At the r2SCAN+rVV10 level, Rb2WCl6 [I4/mmm, No. 139] shows a ρ of 3.88 g/cm3, a formation energy with respect to competing phases of -57 meV/atom and an atomization energy per atom of 3.72 eV/atom. At the DFT (r2SCAN) level, Pt2Be2Si [P3m1, No. 156] shows a calculated Eg of 0.00 eV. At the DFT (r2SCAN) level, LuAlF6 [P42/n] shows a clamped-ion dielectric permittivity ε(∞) of 1.96, a frequency of the lowest-lying optic mode at the zone centre of 53 cm^-1 and a frequency of the highest optical mode at the Γ point (LO–TO splitting included) of 713 cm^-1. At the r2SCAN with independent particles and r2SCAN's gap, where absorption reaches 1 per μm level, RbMg2As2H [I4mm] shows an E(α = 1 μm⁻¹) of 2.10 eV. According to r2SCAN+rVV10, brannerite-type CdV2O6 [C2/m] has a lowest optic-mode frequency ω_opt,min of 115 cm^-1, a frequency of the highest optical mode at the Γ point (LO–TO splitting included) of 964 cm^-1 and a total width Δω of the hyperbolic spectral ranges of 647 cm^-1. At the DFT (r2SCAN) level, fluorite-type CuAl2 [Fm-3m] shows a r2SCAN resistivity of a square wire of width 8 nm at 300 K of 12.6 μΩ·cm. At the DFT (PBEsol) level, PdBi2 [Fm-3m, No. 225] shows an electrical resistivity at 300 K of 9.8 μΩ·cm. At the r2SCAN+rVV10 level, MgGa2P4 [I-42m, No. 121] shows a ρ of 3.34 g/cm3, a formation energy with respect to competing phases of 297 meV/atom and an atomization energy per atom of 3.38 eV/atom. According to a calculation of effective masses (r2SCAN on HSE06's structure, without spin-orbit coupling), PbLa2Se4 [I-42d] has a magnitude of the exchange splitting of the valence band edge of 0.00 eV and a larger of the average electron and hole effective masses in r2SCAN of 1.60 m0. According to hybrid DFT (HSE06), LiYMgAs2 [P3m1, No. 156] has a calculated Eg of 1.37 eV. According to linear response in PBEsol, RaPdCd [P-62m, No. 189] has an electron-phonon coupling constant λ of 0.38. At the DFT (r2SCAN) level, YGa2 [P6/mmm, No. 191] shows a width of the spectral range with hyperbolic behavior of 0.00 eV, a chroma C* of 4, a L* of 74, a red–green coordinate a* of -2, a b* of 4 and a lowest plasma energy Ep over electric-field directions of 4.18 eV.